Calculated properties

Calculations on tetrakis(tert-butoxo)hafnium adsorbed on amorphous Al2O3 with 7.2 F per nm² (2.22 nm² cell) with transition-state theory on r2SCAN+rVV10 (remark: not checked against measurements; includes a rearrangement of the surface; one patch of a glass that a learned potential made; the slab has a lower form) yield an Arrhenius E_a for molecular desorption at 250 °C of 2.65 eV, a log10 of the pre-exponential factor for molecular desorption in s⁻¹ at 250 °C of 23.6, a 150 °C rate constant for desorption as the intact molecule, as log10(k/s⁻¹) of -7.9, a 250 °C rate constant for desorption as the intact molecule, as log10(k/s⁻¹) of -1.9, a 350 °C rate constant for desorption as the intact molecule, as log10(k/s⁻¹) of 2.2 and a 450 °C rate constant for desorption as the intact molecule, as log10(k/s⁻¹) of 5.2.
Calculations on tricarbonyl(trimethylenemethane)ruthenium adsorbed on a full inhibitor layer of 3-hexyne (bound by hexyne → C6H10*; 0.6 per nm²) on disordered RuO2 layer on Ru(0001), with 3.8 OH per nm² (a model of ruthenium's native oxide) (1.57 nm² cell) with transition-state theory on optB88-vdW//r2SCAN+rVV10 (remark: not checked against measurements; its electronic state is in doubt; one patch of a glass that a learned potential made; with estimated vibrations) yield an Arrhenius E_a for molecular desorption at 250 °C of 0.96 eV, a 150 °C rate constant for desorption as the intact molecule, as log10(k/s⁻¹) of 6.1, a 250 °C rate constant for desorption as the intact molecule, as log10(k/s⁻¹) of 8.3 and a 350 °C rate constant for desorption as the intact molecule, as log10(k/s⁻¹) of 9.8.
With transition-state theory on HSE06-D3(BJ)//r2SCAN+rVV10, we obtain for bis(hexafluoroacetylacetonato)copper adsorbed on amorphous SiO2 with 4.1 OH per nm² (2.90 nm² cell) (remark: not checked against measurements; one patch of a glass that a learned potential made; the slab has a lower form) an Arrhenius E_a for molecular desorption at 250 °C of 1.17 eV, a 150 °C rate constant for desorption as the intact molecule, as log10(k/s⁻¹) of 4.7, a 250 °C rate constant for desorption as the intact molecule, as log10(k/s⁻¹) of 7.4, a 350 °C rate constant for desorption as the intact molecule, as log10(k/s⁻¹) of 9.2 and a 450 °C rate constant for desorption as the intact molecule, as log10(k/s⁻¹) of 10.5.
With transition-state theory on optB88-vdW//r2SCAN+rVV10, we obtain for MoO2Cl2 adsorbed on a full inhibitor layer of (dimethylamino)trimethylsilane (bound by SiMe3(NMe2) + H* → SiC3H9* + C2H7N; 2.8 per nm²), less one molecule per cell, on hydroxylated wz-ZnO(0001) slab with a bridging OH surface density of 5.6 nm⁻² (1.44 nm² cell) (remark: not checked against measurements; the polar slab has an unscreened field; with estimated vibrations) an Arrhenius E_a for molecular desorption at 400 °C of 2.16 eV, a 250 °C rate constant for desorption as the intact molecule, as log10(k/s⁻¹) of -2.3, a 400 °C rate constant for desorption as the intact molecule, as log10(k/s⁻¹) of 2.4 and a 550 °C rate constant for desorption as the intact molecule, as log10(k/s⁻¹) of 5.3.
With transition-state theory on optB88-vdW//r2SCAN+rVV10, we obtain for MoCl5 adsorbed on a full inhibitor layer of (dimethylamino)trimethylsilane (bound by SiMe3(NMe2) → SiC3H9* + C2H6N*; 1.1 per nm²), less one molecule per cell, on Mo(110), with half a layer of O in threefold hollows (2×1) (1.82 nm² cell) (remark: not checked against measurements; with estimated vibrations) an Arrhenius E_a for molecular desorption at 400 °C of 2.29 eV, a 250 °C rate constant for desorption as the intact molecule, as log10(k/s⁻¹) of -4.4, a 400 °C rate constant for desorption as the intact molecule, as log10(k/s⁻¹) of 0.5 and a 550 °C rate constant for desorption as the intact molecule, as log10(k/s⁻¹) of 3.7.
Calculations on RuO4 adsorbed on Si0.5Ge0.5(100)-(2×1) slab with one H adsorbed on each atom of the surface dimers (1.22 nm² cell) with transition-state theory on r2SCAN+rVV10 (remark: not checked against measurements; a lower, reacted state exists; one random arrangement of the alloy) yield an Arrhenius E_a for molecular desorption at 250 °C of 0.33 eV, a log10 of the pre-exponential factor for molecular desorption in s⁻¹ at 250 °C of 15.1, a 150 °C rate constant for desorption as the intact molecule, as log10(k/s⁻¹) of 11.2, a 250 °C rate constant for desorption as the intact molecule, as log10(k/s⁻¹) of 12.0, a 350 °C rate constant for desorption as the intact molecule, as log10(k/s⁻¹) of 12.4 and a 450 °C rate constant for desorption as the intact molecule, as log10(k/s⁻¹) of 12.8.
Calculations on MoCl5 adsorbed on a full inhibitor layer of ethanol (bound by EtOH → C2H5O* + H*; 5.1 per nm²) on clean C54-TiSi2(001) (1.57 nm² cell) with transition-state theory on r2SCAN+rVV10 (remark: not checked against measurements; the adsorbed precursor is ionized, so this holds only at about one per cell; the slab has a lower form; with estimated vibrations) yield an Arrhenius E_a for molecular desorption at 400 °C of 1.37 eV, a log10 of the pre-exponential factor for molecular desorption in s⁻¹ at 400 °C of 16.8, a 250 °C rate constant for desorption as the intact molecule, as log10(k/s⁻¹) of 3.6, a 400 °C rate constant for desorption as the intact molecule, as log10(k/s⁻¹) of 6.6 and a 550 °C rate constant for desorption as the intact molecule, as log10(k/s⁻¹) of 8.4.
Calculations on MoCl5 adsorbed on a full inhibitor layer of pyridine (bound by pyridine → C5H4N* + H*; 2.0 per nm²) on a-MoO3 surface (4.1 OH nm⁻²) representing the native oxide of molybdenum (1.46 nm² cell) with transition-state theory on optB88-vdW//r2SCAN+rVV10 (remark: not checked against measurements; its electronic state is in doubt; one patch of a glass that a learned potential made; with estimated vibrations) yield an Arrhenius E_a for molecular desorption at 400 °C of 2.02 eV, a 250 °C rate constant for desorption as the intact molecule, as log10(k/s⁻¹) of -2.6, a 400 °C rate constant for desorption as the intact molecule, as log10(k/s⁻¹) of 1.8 and a 550 °C rate constant for desorption as the intact molecule, as log10(k/s⁻¹) of 4.5.
Calculations on MoCl5 adsorbed on a full inhibitor layer of butanal (bound by butanal → C4H7O* + ½ H2; 4.0 per nm²), less one molecule per cell, on pristine W(110) (1.48 nm² cell) with transition-state theory on r2SCAN+rVV10 (remark: not checked against measurements; the inhibitors move aside, over an unknown barrier; with estimated vibrations) yield an Arrhenius E_a for molecular desorption at 400 °C of 4.57 eV, a log10 of the pre-exponential factor for molecular desorption in s⁻¹ at 400 °C of 18.7, a 250 °C rate constant for desorption as the intact molecule, as log10(k/s⁻¹) of -25.4, a 400 °C rate constant for desorption as the intact molecule, as log10(k/s⁻¹) of -15.6 and a 550 °C rate constant for desorption as the intact molecule, as log10(k/s⁻¹) of -9.3.
With transition-state theory on r2SCAN+rVV10, we obtain for H2 adsorbed on a full inhibitor layer of 2,2,6,6-tetramethyl-3,5-heptanedione (enol) (bound by Hthd → C11H19O2* + ½ H2; 1.9 per nm²) on pristine Ru(0001) (1.57 nm² cell) (remark: this method missed its lab check on layers' densities and losses) an Arrhenius E_a for molecular desorption at 250 °C of 0.57 eV, a log10 of the pre-exponential factor for molecular desorption in s⁻¹ at 250 °C of 15.1, a 150 °C rate constant for desorption as the intact molecule, as log10(k/s⁻¹) of 8.3, a 250 °C rate constant for desorption as the intact molecule, as log10(k/s⁻¹) of 9.6, a 350 °C rate constant for desorption as the intact molecule, as log10(k/s⁻¹) of 10.5 and a 450 °C rate constant for desorption as the intact molecule, as log10(k/s⁻¹) of 11.1.
Calculations on tetrakis(dimethylamido)hafnium adsorbed on a full inhibitor layer of aniline (bound by aniline → C6H6N* + H*; 1.7 per nm²) on bare amorphous HfO2 surface (1.19 nm² cell) with transition-state theory on optB88-vdW//r2SCAN+rVV10 (remark: not checked against measurements; one patch of a glass that a learned potential made; with estimated vibrations) yield an Arrhenius E_a for molecular desorption at 250 °C of 1.75 eV, a 150 °C rate constant for desorption as the intact molecule, as log10(k/s⁻¹) of 2.2, a 250 °C rate constant for desorption as the intact molecule, as log10(k/s⁻¹) of 6.1 and a 350 °C rate constant for desorption as the intact molecule, as log10(k/s⁻¹) of 8.8.
Calculations on (ethylcyclopentadienyl)(pyrrolyl)ruthenium adsorbed on clean TiN (100) facet (1.16 nm² cell) with transition-state theory on optB88-vdW//r2SCAN+rVV10 (remark: not checked against measurements; a lower, reacted state exists) yield an Arrhenius E_a for molecular desorption at 250 °C of 1.58 eV, a 150 °C rate constant for desorption as the intact molecule, as log10(k/s⁻¹) of -0.5, a 250 °C rate constant for desorption as the intact molecule, as log10(k/s⁻¹) of 3.1, a 350 °C rate constant for desorption as the intact molecule, as log10(k/s⁻¹) of 5.5 and a 450 °C rate constant for desorption as the intact molecule, as log10(k/s⁻¹) of 7.2.
With transition-state theory on r2SCAN+rVV10, we obtain for MoCl5 adsorbed on a full inhibitor layer of 3-hexyne (bound by hexyne + H* → C6H11*; 2.7 per nm²) on amorphous WO3 with 4.1 × 10¹⁴ OH/cm² (model of W native oxide) (1.46 nm² cell) (remark: not checked against measurements; one patch of a glass that a learned potential made; with estimated vibrations) an Arrhenius E_a for molecular desorption at 400 °C of 0.63 eV, a log10 of the pre-exponential factor for molecular desorption in s⁻¹ at 400 °C of 16.5, a 250 °C rate constant for desorption as the intact molecule, as log10(k/s⁻¹) of 10.5, a 400 °C rate constant for desorption as the intact molecule, as log10(k/s⁻¹) of 11.9 and a 550 °C rate constant for desorption as the intact molecule, as log10(k/s⁻¹) of 12.7.
Calculations on tricarbonyl(1,3-cyclohexadiene)ruthenium adsorbed on a full inhibitor layer of pyridine (bound by pyridine → C5H4N* + ½ H2; 4.7 per nm²), less one molecule per cell, on bare Cu(111) (1.48 nm² cell) with transition-state theory on r2SCAN+rVV10 (remark: not checked against measurements; with estimated vibrations) yield an Arrhenius E_a for molecular desorption at 250 °C of 0.56 eV, a log10 of the pre-exponential factor for molecular desorption in s⁻¹ at 250 °C of 18.1, a 150 °C rate constant for desorption as the intact molecule, as log10(k/s⁻¹) of 11.4 and a 250 °C rate constant for desorption as the intact molecule, as log10(k/s⁻¹) of 12.7.
Calculations on tricarbonyl(trimethylenemethane)ruthenium adsorbed on a full inhibitor layer of (dimethylamino)trimethylsilane (bound by SiMe3(NMe2) → SiC5H14N* + ½ H2; 1.9 per nm²), less one molecule per cell, on pristine Ir(111) (1.59 nm² cell) with transition-state theory on optB88-vdW//r2SCAN+rVV10 (remark: not checked against measurements; with estimated vibrations) yield an Arrhenius E_a for molecular desorption at 250 °C of 1.08 eV, a 150 °C rate constant for desorption as the intact molecule, as log10(k/s⁻¹) of 5.9, a 250 °C rate constant for desorption as the intact molecule, as log10(k/s⁻¹) of 8.4 and a 350 °C rate constant for desorption as the intact molecule, as log10(k/s⁻¹) of 10.1.
Calculations on bis(acetylacetonato)dicarbonylruthenium adsorbed on bare Co(0001) (1.47 nm² cell) with transition-state theory on optB88-vdW//r2SCAN+rVV10 (remark: not checked against measurements; crowded by its periodic images; the adsorbed molecule has a nearly broken bond) yield an Arrhenius E_a for molecular desorption at 250 °C of 1.80 eV, a 150 °C rate constant for desorption as the intact molecule, as log10(k/s⁻¹) of 0.2, a 250 °C rate constant for desorption as the intact molecule, as log10(k/s⁻¹) of 4.4, a 350 °C rate constant for desorption as the intact molecule, as log10(k/s⁻¹) of 7.1 and a 450 °C rate constant for desorption as the intact molecule, as log10(k/s⁻¹) of 9.1.